Calculated properties

Within r²SCAN, hexagonal Ru3Rh7 (#187) is found to have an RMS Fermi velocity v_F,rms of 4.94 10⁵ m/s, a plasma frequency ω_p along a of 7.98 eV, a plasma frequency for light polarized along b of 7.98 eV and an ω_p (E ∥ c) of 5.32 eV.
Within r²SCAN, rhombohedral Li2Pd2Ge (#166) is found to have an RMS Fermi velocity v_F,rms of 8.71 10⁵ m/s, a plasma frequency ω_p along a of 6.95 eV, a plasma frequency for light polarized along b of 6.95 eV and an ω_p (E ∥ c) of 5.22 eV.
LuCu4Al8 (I4/mmm) was studied in r²SCAN, where its RMS Fermi velocity v_F,rms equals 6.67 10⁵ m/s, its plasma frequency ω_p along a equals 4.43 eV, its plasma frequency for light polarized along b equals 4.43 eV and its ω_p (E ∥ c) equals 4.61 eV.
ScNb3C4 (Pm-3m) was studied in r²SCAN, where its RMS Fermi velocity v_F,rms equals 7.13 10⁵ m/s, its plasma frequency ω_p along a equals 5.77 eV, its plasma frequency for light polarized along b equals 5.77 eV and its ω_p (E ∥ c) equals 5.77 eV.
Nb3Rh (Pm-3n) was studied in r²SCAN, where its RMS Fermi velocity v_F,rms equals 4.23 10⁵ m/s, its plasma frequency ω_p along a equals 3.84 eV, its plasma frequency for light polarized along b equals 3.84 eV and its ω_p (E ∥ c) equals 3.84 eV.
tetragonal BaMg2Ge2 (#139) was studied in r²SCAN, where its RMS Fermi velocity v_F,rms equals 4.63 10⁵ m/s.
rhombohedral HfTaC2 (#166) was studied in r²SCAN, where its RMS Fermi velocity v_F,rms equals 8.30 10⁵ m/s, its plasma frequency ω_p along a equals 6.31 eV, its plasma frequency for light polarized along b equals 6.31 eV and its ω_p (E ∥ c) equals 6.66 eV.
Within r²SCAN, cubic Y3HfN4 (#221) is found to have an RMS Fermi velocity v_F,rms of 9.21 10⁵ m/s, a plasma frequency ω_p along a of 4.69 eV, a plasma frequency for light polarized along b of 4.69 eV and an ω_p (E ∥ c) of 4.69 eV.
Within r²SCAN, trigonal IrTe2 (#164) is found to have an RMS Fermi velocity v_F,rms of 6.70 10⁵ m/s, a plasma frequency ω_p along a of 5.62 eV, a plasma frequency for light polarized along b of 5.62 eV and an ω_p (E ∥ c) of 4.18 eV.
Within r²SCAN, orthorhombic ScPt2Si (#63) is found to have an RMS Fermi velocity v_F,rms of 5.92 10⁵ m/s, a plasma frequency ω_p along a of 5.00 eV, a plasma frequency for light polarized along b of 2.89 eV and an ω_p (E ∥ c) of 2.87 eV.
Within r²SCAN, AlTi4N3 MAX phase is found to have an RMS Fermi velocity v_F,rms of 3.00 10⁵ m/s, a plasma frequency ω_p along a of 1.67 eV, a plasma frequency for light polarized along b of 1.67 eV and an ω_p (E ∥ c) of 1.79 eV.
MoB3 (R-3m) was studied in r²SCAN, where its RMS Fermi velocity v_F,rms equals 5.29 10⁵ m/s, its plasma frequency ω_p along a equals 2.96 eV, its plasma frequency for light polarized along b equals 2.96 eV and its ω_p (E ∥ c) equals 3.00 eV.
cubic Rh4SnSb12 (#204) was studied in r²SCAN, where its RMS Fermi velocity v_F,rms equals 4.99 10⁵ m/s, its plasma frequency ω_p along a equals 2.86 eV, its plasma frequency for light polarized along b equals 2.86 eV and its ω_p (E ∥ c) equals 2.86 eV.
tetragonal CrPd4 (#87) was studied in r²SCAN, where its RMS Fermi velocity v_F,rms equals 3.07 10⁵ m/s, its plasma frequency ω_p along a equals 3.93 eV, its plasma frequency for light polarized along b equals 3.93 eV and its ω_p (E ∥ c) equals 4.18 eV.
Within r²SCAN, orthorhombic V4AlSn (#65) is found to have an RMS Fermi velocity v_F,rms of 1.72 10⁵ m/s, a plasma frequency ω_p along a of 2.42 eV, a plasma frequency for light polarized along b of 0.69 eV and an ω_p (E ∥ c) of 2.60 eV.
Within r²SCAN, hexagonal Zr5GeSb3 (#193) is found to have an RMS Fermi velocity v_F,rms of 3.58 10⁵ m/s, a plasma frequency ω_p along a of 2.44 eV, a plasma frequency for light polarized along b of 2.44 eV and an ω_p (E ∥ c) of 3.27 eV.
Within r²SCAN, hexagonal YRh2Si (#194) is found to have an RMS Fermi velocity v_F,rms of 4.61 10⁵ m/s, a plasma frequency ω_p along a of 1.74 eV, a plasma frequency for light polarized along b of 1.74 eV and an ω_p (E ∥ c) of 4.80 eV.
3R-Ta2CS2 was studied in r²SCAN, where its RMS Fermi velocity v_F,rms equals 6.21 10⁵ m/s, its plasma frequency ω_p along a equals 4.98 eV, its plasma frequency for light polarized along b equals 4.98 eV, its ω_p (E ∥ c) equals 1.64 eV and its in-plane ⟨ω_p⟩ (r2SCAN) equals 4.98 eV.
rhombohedral Sc2NiS (#166) was studied in r²SCAN, where its RMS Fermi velocity v_F,rms equals 3.00 10⁵ m/s, its plasma frequency ω_p along a equals 3.41 eV, its plasma frequency for light polarized along b equals 3.41 eV and its ω_p (E ∥ c) equals 2.34 eV.
Mo3Se4 (R-3) was studied in r²SCAN, where its RMS Fermi velocity v_F,rms equals 1.44 10⁵ m/s, its plasma frequency ω_p along a equals 1.10 eV, its plasma frequency for light polarized along b equals 1.10 eV and its ω_p (E ∥ c) equals 0.71 eV.
Within r²SCAN, monoclinic Sr2Ga (#12) is found to have an RMS Fermi velocity v_F,rms of 2.94 10⁵ m/s, a plasma frequency ω_p along a of 2.18 eV, a plasma frequency for light polarized along b of 2.38 eV, an ω_p (E ∥ c) of 1.67 eV and a largest minus smallest plasma energy calculated with r2SCAN of 0.72 eV.
Within r²SCAN, Hf2Sn (Pnma) is found to have an RMS Fermi velocity v_F,rms of 2.52 10⁵ m/s, a plasma frequency ω_p along a of 1.87 eV, a plasma frequency for light polarized along b of 2.52 eV and an ω_p (E ∥ c) of 2.15 eV.
Within r²SCAN, rhombohedral AlB (#166) is found to have an RMS Fermi velocity v_F,rms of 14.68 10⁵ m/s, a plasma frequency ω_p along a of 9.90 eV, a plasma frequency for light polarized along b of 9.90 eV and an ω_p (E ∥ c) of 9.59 eV.
Within r²SCAN, orthorhombic Ti3C2N (#71) is found to have an RMS Fermi velocity v_F,rms of 6.42 10⁵ m/s, a plasma frequency ω_p along a of 4.96 eV, a plasma frequency for light polarized along b of 5.66 eV and an ω_p (E ∥ c) of 5.01 eV.
Within r²SCAN, ZrTa2N (I4/mmm) is found to have an RMS Fermi velocity v_F,rms of 5.31 10⁵ m/s, a plasma frequency ω_p along a of 4.62 eV, a plasma frequency for light polarized along b of 4.62 eV and an ω_p (E ∥ c) of 3.73 eV.
Within r²SCAN, B2 PtAl (Pm-3m) is found to have an RMS Fermi velocity v_F,rms of 11.08 10⁵ m/s, a plasma frequency ω_p along a of 8.26 eV, a plasma frequency for light polarized along b of 8.26 eV and an ω_p (E ∥ c) of 8.26 eV.
cubic Ti2NbPd (#225) was studied in r²SCAN, where its RMS Fermi velocity v_F,rms equals 3.37 10⁵ m/s, its plasma frequency ω_p along a equals 4.41 eV, its plasma frequency for light polarized along b equals 4.41 eV and its ω_p (E ∥ c) equals 4.41 eV.
rhombohedral Ti3Ni4Zn (#166) was studied in r²SCAN, where its RMS Fermi velocity v_F,rms equals 2.40 10⁵ m/s, its plasma frequency ω_p along a equals 3.09 eV, its plasma frequency for light polarized along b equals 3.09 eV and its ω_p (E ∥ c) equals 2.71 eV.
Within r²SCAN, 1T-RhTe2 is found to have an RMS Fermi velocity v_F,rms of 7.09 10⁵ m/s, a plasma frequency ω_p along a of 5.82 eV, a plasma frequency for light polarized along b of 5.82 eV, an ω_p (E ∥ c) of 4.41 eV and an in-plane ⟨ω_p⟩ (r2SCAN) of 5.82 eV.
tetragonal Y5AlTe4 (#87) was studied in r²SCAN, where its RMS Fermi velocity v_F,rms equals 6.12 10⁵ m/s, its plasma frequency ω_p along a equals 3.22 eV, its plasma frequency for light polarized along b equals 3.22 eV and its ω_p (E ∥ c) equals 3.82 eV.
Within r²SCAN, cubic PdCd2In (#216) is found to have an RMS Fermi velocity v_F,rms of 13.42 10⁵ m/s.
Within r²SCAN, orthorhombic ZrNiB4 (#65) is found to have an RMS Fermi velocity v_F,rms of 3.71 10⁵ m/s.